Computed values

| Compound | Case | Method | Remark | Result |
|---|---|---|---|---|
| H-passivated Si(100)-2×1 with each dimer atom bonded to one H | reaction GeH4 → GeH3* + H* (opening one of the surface's Si-Si bonds), surface cell area 1.18 nm² | r2SCAN+rVV10 | not checked against measurements | reaction energy before product desorption, relative to the separated reactants -0.29 eV |
| alpha-quartz SiO2 | oxygen divacancy (V_{O}–V_{O}), charge +1, spin 1/2, about C1 symmetry, nucleus: Si with 3 O at 1.62 to 1.64 Å and 1 Si at 2.41 Å, 2.41 Å from the atom with the most spin | PBEsol on HSE06 geometries | this charge is never the stable one | ∫(ρ↑ − ρ↓) dV over the atom's Voronoi cell 0.120 electrons |
| Ga1 N1 | native N interstitial (N_{i}), charge +1, spin 1, about Cs symmetry, nucleus: Ga with 4 N at 1.90 to 1.96 Å, 1.96 Å from the atom with the most spin, mean of 3 alike | HSE06 hybrid DFT | the isotropic part lacks core polarization | isotropic hyperfine parameter a(⁶⁹Ga) 46.5 MHz; Ga-69 dipolar hyperfine constant A_dip (A∥ = A_iso + 2A_dip) 10.7 MHz |
| clean (001) surface of silicon with 2×1 periodicity | reaction SiH3CH3(g) → SiH2CH3* + H* (dissociative adsorption) at neighbouring atoms of two dimers in one row (bare Ge and bare Ge), 2.36 nm² supercell | transition-state theory on HSE06-D3(BJ)//r2SCAN+rVV10 | r2SCAN+rVV10 missed its lab check on barriers; a state with two lone dangling bonds may have a lower, spin-polarized form | log10 of the rate in s⁻¹ per unoccupied site for gas-phase reactant at 1 Torr crossing the barrier at 400 °C 1.2; log10 of the rate in s⁻¹ per unoccupied site for gas-phase reactant at 1 Torr crossing the barrier at 600 °C 1.4; log10 of the rate in s⁻¹ per unoccupied site for gas-phase reactant at 1 Torr crossing the barrier at 800 °C 1.6; log10 of the rate in s⁻¹ per unoccupied site for gas-phase reactant at 1 Torr crossing the barrier at 1000 °C 1.8; log k (base 10, s⁻¹) referenced to the adsorbed state, T = 400 °C 7.3; log k (base 10, s⁻¹) referenced to the adsorbed state, T = 600 °C 8.4 |
| a-InGaZnO4 (low density, 4.75 g/cc) | O atom (bonded to 3 In; 3.43 Å from the defect) at interstitial H (charge -1; as H on metal; nearest metals In at 1.8 Å, Ga at 3.0 Å, Ga at 3.0 Å, In at 3.0 Å and Zn at 3.1 Å) | LAK on r2SCAN geometries | such values missed their lab check; a learned potential made the glass; usually not the lowest form at this charge | ¹⁷O quadrupole coupling C_Q (eQV_zz/h) 4.40 MHz |
| indium gallium oxide (amorphous, 1 In per 1 Ga) | O atom (bonded to 3 In and 1 Ga; 3.19 Å from the defect) at interstitial H (charge -1; as a hydroxyl; nearest metals Ga at 2.4 Å, In at 2.6 Å, In at 2.7 Å, Ga at 2.8 Å and Ga at 2.9 Å) | LAK on r2SCAN geometries | such values missed their lab check; a learned potential made the glass; the structure isn't a minimum in HSE06; metals trap two of the electrons, and in HSE06 such forms are almost never as stable as charge +1; includes a lasting rearrangement of the glass | ¹⁷O quadrupole coupling C_Q (eQV_zz/h) -2.82 MHz |
| bare RuAl (110) substrate | C atom (bonded to 2 H, N and C; C-N 1.46 Å, C-C 1.52 Å) of intact adsorbed SiH3(NEt2), adsorbed at an areal density of 1.00/nm² | PBEsol ΔSCF on r2SCAN+rVV10 geometries | not checked against measurements; at best metastable, as a reacted form is lower | core-level C 1s binding-energy shift (relative to C bonded to 2 H, N and C in gaseous SiH3(NEt2), after adding the adsorbate-free surface's work function) -1.03 eV |
| amorphous oxide with a metal composition of In:Ga:Zn = 1:3:6 | Zn atom (bonded to 4 O; to 3 O without the defect; 2.63 Å from the defect) at interstitial H (charge -1; as a hydroxyl; nearest metals Zn at 2.5 Å, Zn at 2.6 Å, Zn at 2.7 Å, Ga at 2.8 Å and Ga at 2.8 Å) | r2SCAN meta-GGA | such values missed their lab check; a learned potential made the glass; metals trap two of the electrons, and in HSE06 such forms are almost never as stable as charge +1 | electric quadrupole interaction constant C_Q(⁶⁷Zn) 28.0 MHz; EFG asymmetry parameter η 0.44 |
| fcc Ir(111) / L12 Al3Sc(111) junction | stack given from the bottom upwards, 13:3 matched surface cells, coherency strain up to 1.1%, azimuthal misorientation 16° between successive crystals' close-packed rows | DFT (PBEsol) | the same calculation in r2SCAN missed its lab check; an idealized interface | interfacial work of adhesion, Al3Sc overlayer on Ir 4.39 J/m^2 |
| EtSH adsorbed on bare bixbyite Y2O3(111) | not dissociated, surface concentration 0.52E14 cm-2 | ωB97M-V//r2SCAN+rVV10 | not checked against measurements; at best metastable, as a reacted form is lower in r2SCAN+rVV10 | E_slab+ads − E_slab − E_ads,free -1.10 eV |
| the gas-phase dissociative ionization e⁻ + CoI(CO)3 → Co(CO)3⁺ + I + 2 e⁻ | - | PBE0-D3(BJ)//ωB97X-D3(BJ) | not checked against measurements; a ground state's spin is unsure | thermochemical threshold at 0 K 9.64 eV |
| Cu adatom on free-standing monolayer InSe | - | HSE06 hybrid DFT | the same atoms are lower as another defect; such values missed their lab check | ε(1+/0) − Ev 1.78 eV; donor ionization energy (1+/0) 0.48 eV; vacuum-referenced (+1/0) charge transition level -4.65 eV; acceptor ionization energy (0/1-) 1.99 eV; Ec − ε(0/1-) 0.28 eV; vacuum-referenced (0/-1) charge transition level -4.44 eV |